DFT results

Fe₅Al₈ [#217] by r²SCAN → largest atomic moment 2.39 μB, magnetisation 0.00 T, size of the spin polarisation at Fermi level 0.0 %, lead of parallel spins over the best other order -31 meV per magnetic atom
MgMnS2 [P-6m2] by r²SCAN+rVV10 → largest atomic moment 4.31 μB, magnetisation 0.00 T, lead of parallel spins over the best other order -112 meV per magnetic atom
ScFe₆Sn₆ [#191] by r²SCAN → largest atomic moment 2.70 μB, magnetisation 0.00 T, size of the spin polarisation at Fermi level 0.0 %, lead of parallel spins over the best other order -11 meV per magnetic atom
Ni(NH₃)₂Br₂ [#44] by r²SCAN+rVV10 → largest atomic moment 1.49 μB, magnetisation 0.00 T, lead of parallel spins over the best other order -102.3 meV per magnetic atom
Mn₂Sc₇S₁₀ [#12] by r²SCAN → largest atomic moment 4.19 μB, magnetisation 0.00 T, size of the spin polarisation at Fermi level 0.0 %, lead of parallel spins over the best other order -4 meV per magnetic atom
Ag₂NiCoO₄ [#10] by r²SCAN → largest atomic moment 1.01 μB, magnetisation 0.13 T, size of the spin polarisation at Fermi level 100 %, lead of parallel spins over the best other order 12 meV per magnetic atom
EuNi₂Pt₃ [#191] by r²SCAN → largest atomic moment 6.69 μB, magnetisation 0.59 T, size of the spin polarisation at Fermi level 53 %
α-MoCl3 [C2/m] by r²SCAN+rVV10 → largest atomic moment 1.63 μB, magnetisation 0.00 T
V₄OF₆ [#123] by r²SCAN+U → largest atomic moment 2.14 μB, magnetisation 0.00 T, lead of parallel spins over the best other order -189.3 meV per magnetic atom
CoS (cobalt(II) sulfide) [#131] by r²SCAN → largest atomic moment 1.78 μB, magnetisation 0.00 T, size of the spin polarisation at Fermi level 0.0 %, lead of parallel spins over the best other order -93.5 meV per magnetic atom
CrTiS₂ [#194] by r²SCAN → largest atomic moment 3.30 μB, magnetisation 0.00 T, size of the spin polarisation at Fermi level 0.0 %, lead of parallel spins over the best other order -36.9 meV per magnetic atom
Cs2UOCl4 [P4/mmm] by r²SCAN → largest atomic moment 1.60 μB, magnetisation 0.00 T
Ni2FeCl7 [P1] by r²SCAN+rVV10 → largest atomic moment 3.92 μB, magnetisation 0.22 T, lead of parallel spins over the best other order -14 meV per magnetic atom
LiV3O4 [Pmmm] by r²SCAN+U → largest atomic moment 1.95 μB, magnetisation 0.00 T, size of the spin polarisation at Fermi level 0.0 %, lead of parallel spins over the best other order -224 meV per magnetic atom
MnHPO₃ [#148] by PBE+U → largest atomic moment 4.28 μB, magnetisation 0.00 T, lead of parallel spins over the best other order -63 meV per magnetic atom
Fe₂Os [#164] by r²SCAN → largest atomic moment 2.92 μB, magnetisation 0.00 T, size of the spin polarisation at Fermi level 0.0 %, lead of parallel spins over the best other order -41 meV per magnetic atom
Eu₃(PO₄)₂ (europium(II) phosphate) [#166] by r²SCAN+rVV10 → largest atomic moment 6.81 μB, magnetisation 1.50 T, lead of parallel spins over the best other order 2 meV per magnetic atom
LiMn₂PdN [#123] by r²SCAN → largest atomic moment 3.20 μB, magnetisation 0.00 T, size of the spin polarisation at Fermi level 0.0 %, lead of parallel spins over the best other order -184 meV per magnetic atom
CoNi₁₄In₇ [#38] by PBEsol (remark: the magnetic order is undecided) → largest atomic moment 1.32 μB, magnetisation 0.00 T, size of the spin polarisation at Fermi level 0.0 %, lead of parallel spins over the best other order -1 meV per magnetic atom
Fe₂VF₆ [#12] by r²SCAN+U → largest atomic moment 3.48 μB, magnetisation 0.54 T, lead of parallel spins over the best other order -14.4 meV per magnetic atom
V3AsN [Cmcm] by r²SCAN+rVV10 → largest atomic moment 0.86 μB, magnetisation 0.00 T, size of the spin polarisation at Fermi level 0.0 %, lead of parallel spins over the best other order -6 meV per magnetic atom
Co₆NiRh [#187] by r²SCAN → largest atomic moment 1.98 μB, magnetisation 1.61 T, size of the spin polarisation at Fermi level 68 %, lead of parallel spins over the best other order 134 meV per magnetic atom
Cs₂AgCl₄ [#139] by HSEsol → largest atomic moment 0.40 μB, magnetisation 0.05 T
Zr₃Rh [#121] by r²SCAN → largest atomic moment 0.13 μB, magnetisation 0.04 T, size of the spin polarisation at Fermi level 6 %, lead of parallel spins over the best other order 3 meV per magnetic atom
BaNi₃O₆ [#162] by r²SCAN → largest atomic moment 1.57 μB, magnetisation 0.00 T, lead of parallel spins over the best other order -5 meV per magnetic atom
ReMnB [Pnma] by r²SCAN → largest atomic moment 2.20 μB, magnetisation 0.86 T, size of the spin polarisation at Fermi level 13 %, lead of parallel spins over the best other order 12 meV per magnetic atom
Li₃Co₂O₆ [#43] by r²SCAN+U (remark: the magnetic order is undecided) → largest atomic moment 1.54 μB, magnetisation 0.12 T, lead of parallel spins over the best other order -5 meV per magnetic atom
LiMnCoAs [#216] by r²SCAN → largest atomic moment 3.59 μB, magnetisation 0.97 T, size of the spin polarisation at Fermi level 100 %, lead of parallel spins over the best other order 137 meV per magnetic atom
KNiFeF₆ [#47] by r²SCAN+U → largest atomic moment 4.06 μB, magnetisation 0.00 T, lead of parallel spins over the best other order -105 meV per magnetic atom
ThRhAsN [#129] by r²SCAN (remark: the magnetic order is undecided) → largest atomic moment 0.25 μB, magnetisation 0.05 T, size of the spin polarisation at Fermi level 43 %, lead of parallel spins over the best other order 0.0 meV per magnetic atom
ordered WBr₁.₅Cl₁.₅ [#59] by r²SCAN+U+rVV10 → largest atomic moment 1.85 μB, magnetisation 0.00 T, lead of parallel spins over the best other order -226 meV per magnetic atom
HfCo₄Sn [#216] by r²SCAN → largest atomic moment 1.72 μB, magnetisation 0.85 T, size of the spin polarisation at Fermi level 97 %, lead of parallel spins over the best other order 58 meV per magnetic atom